Q: What does PBEsol give for the (110) surface of SnSiO4 in C2221 (15.3 Å film)?
A: The average nearest-neighbour interatomic distance is 1.692 angstrom, the slab thickness between the outermost nuclei is 13.25 angstrom and the minimum interatomic distance is 1.605 angstrom.

Q: What does PBE give for the (111) surface of L12 AuCu3 in Pm-3m (8.6 Å film) (remark: doubtful)?
A: The density of states within about 0.2 eV of the Fermi energy is 0.188 states/eV per atom.

Task: estimate the PBE result for Si substituting for N (site 6 of 7) in YSc3Al3N7 in R3m (4.76% Si).
Answer: computed highest occupied to lowest unoccupied eigenvalue gap 0.000 eV

Q: What does LDA give for TiBrCl in P4/nmm?
A: The lowest zone-center optical phonon frequency (negative if imaginary) is 25.41 cm-1.

Q: What does PBEsol give for neutral antisite Hf on the Re sublattice (Hf_Re) (site 2 of 2) in HfRe2 in P63/mmc (36-atom cell, Re-rich)?
A: The formation energy is 1.70 eV.

Q: What does revPBE give for the (001) surface of InTe in Fm-3m (9.4 Å film)?
A: The workfunction is 4.41 eV.

Task: estimate the PBEsol result for a neutral Rb self-interstitial (Rb_i) in Rb4TiSe4 in P-43m (36-atom cell) (remark: doubtful).
Answer: total magnetization of the cell 0.003 Bohr magnetons and maximum site-projected spin moment 0.001 Bohr magnetons

Task: estimate the BLYP result for neutral antisite Cu on the Sn sublattice (Cu_Sn) in Cu3Sn in P63/mmc (24-atom cell).
Answer: density of states within about 0.4 eV of the Fermi energy 0.284 states/eV per atom

Q: What does MACE-MPA-0 (machine-learned potential) give for MnWCoNi in Fmmm?
A: The K_0 is 187 GPa.

Q: What does MEAM (force field) give for the (10-11) surface of hcp Rh in P63/mmc (6.2 Å film)?
A: The γ_surf is 2.75 J m-2.

Task: estimate the HSE06 result for a 2D form of BiSb3Te4Se2 (remark: doubtful: it includes the strain energy of another functional's geometry).
Answer: mixing energy relative to isostructural BiSb3Te6 and BiSb3Se6 sheets 9.990 meV atom⁻¹

Q: What does PBE give for a (001)-cut slab of ScSb (about 12 Å thick, with Gd for the outermost Sc)?
A: The workfunction is 4.06 eV.